Simulation summary

crystal & symmetry & theory & result \\
\hline
Cu1 Ru5 V4 & P4/mmm, no. 123 & DFT-r2SCAN & theoretical band gap 0.00 eV \\
Cs5NpS6 & C2/m & DFT-HSE06 & theoretical band gap 1.86 eV \\
LuNiC2 & Amm2 & DFT-r2SCAN & interband ε2 (0.5 eV) 2.4; interband ε2 (0.75 eV) 6.2; interband ε2 (1 eV) 6.2; interband ε2 (1.25 eV) 6.7; interband ε2 (1.5 eV) 8.6; interband ε2 (2 eV) 15 \\
Ag1 Al1 Au1 Mn1 & F$\bar{4}$3m, no. 216 & DFT-r2SCAN & sizes of spin moments (with spin-orbit coupling, Mn) 4.10 μB; net spin moment (with spin-orbit coupling) 4.12 μB per formula unit \\